{"compound": "trigonal TiMoS2Se2", "space_group": "P3m1", "system": "-0.5% uniaxial strain along [1-100]", "method": "GFN1-xTB (tight binding)", "remark": "doubtful: it relaxed to a cell whose proportions differ from the given one's by over 8%", "computed lowest direct bandgap [eV]": 0.434}
{"compound": "tetragonal LaYNi2O6", "space_group": "P4/mmm", "method": "DFT-LDA", "density of states within about 0.2 eV of the Fermi energy [states/eV per atom]": 0.282}
{"compound": "tetragonal Cu2CoSiS4", "space_group": "I-42m", "method": "DFT-LDA", "net spin moment [μB per atom]": 0.0}
{"compound": "Pr2NiTiO6", "space_group": "Fm-3m", "system": "at 4 GPa", "method": "RPBE+U", "net spin moment [μB per atom]": 0.6}